compound	symmetry	method	remark	alloy formation enthalpy from the R3c parent compounds TiVO3 and RuVO3 [meV/atom]
TiRuV2O6	R3, No. 146	revPBE	doubtful: it includes the strain energy of another functional's geometry	-9.214